According to HSE06 hybrid DFT, Cd replacing Bi in cubic MgCu4Bi (space group F-43m) (1/4 substitution) (remark: doubtful) has a substitution energy of -0.80 eV.

According to r2SCAN meta-GGA, Hg replacing Ag in monoclinic Ag2SiTe3 (space group Cm) (1/12 substitution) (remark: doubtful) has a substitution energy of 0.67 eV.

According to HSE06 hybrid DFT, Gd replacing Bi in tetragonal Bi2O2Te (space group I4/mmm) (1/10 substitution) has a substitution energy of -5.58 eV.

At the r2SCAN meta-GGA level, Zr replacing Sc in tetragonal SrScSb (space group I4/mmm) (1/10 substitution) (remark: doubtful: the cells may be in different spin or electronic states, so their differences needn't come from the stated change) shows a substitution energy of 0.41 eV.

According to MACE-MPA-0 (machine-learned potential), Cd replacing Ti in a sheet of TiZrTaSe6 (1/4 substitution) has a substitution energy of 2.90 eV.

At the DFT (PBEsol) level, Eu replacing Y (site 2 of 4) in rhombohedral Ba3Y4O9 (space group R3) (1/8 substitution) shows a substitution energy of 1.82 eV.

At the PET-OMat-S (machine-learned potential) level, Zn replacing B in tetragonal Al2BAs3 (space group I-4m2) (1/5 substitution) shows a substitution energy of -1.81 eV.

According to r2SCAN meta-GGA, In substituting for Ga (site 3 of 4) in Ga4Al3AsSb6 (space group Cm) (1 in 12) has a substitution energy of 0.11 eV.

At the r2SCAN+D3(BJ) level, Cd replacing Zn (site 2 of 3) in tetragonal Ca2Pt3PdZn4 (space group P-4m2) (1/16 substitution) shows a substitution energy of 0.50 eV.

At the DFT (PBEsol) level, La replacing Y in double perovskite Ba2YSbO6 (1/4 substitution) shows a substitution energy of 1.19 eV.

According to AM05, W substituting for Ru in RuO2 (space group Pa-3) (1 in 8) (remark: doubtful: it includes the strain energy of another functional's geometry) has a substitution energy of -2.23 eV.

At the PET-OMat-S (machine-learned potential) level, Mn replacing Ir (8-fold site) in tetragonal Hf4Ir3Cu (space group I4/mmm) (1/12 substitution) shows a substitution energy of 1.66 eV.

According to PET-OMAD-S (machine-learned potential), Ge replacing Ga (site 3 of 3) in orthorhombic Ba2Pt3PdGa4 (space group C222) (1/12 substitution) has a substitution energy of -0.04 eV.

At the r2SCAN meta-GGA level, As replacing Te (site 1 of 2) in monoclinic Zn3SSeTe (space group Pm) (1/4 substitution) (remark: doubtful) shows a substitution energy of 1.13 eV.

According to HSE06 hybrid DFT, Ga replacing Cd (3-fold site) in triclinic Cd3Tl2Sb3 (space group P-1) (1/12 substitution) (remark: doubtful: it includes the strain energy of another functional's geometry) has a substitution energy of 0.58 eV.

At the HSE06 hybrid DFT level, S replacing O in rhombohedral Sr2CuO2Cl (space group R-3m) (1/8 substitution) shows a substitution energy of 2.09 eV.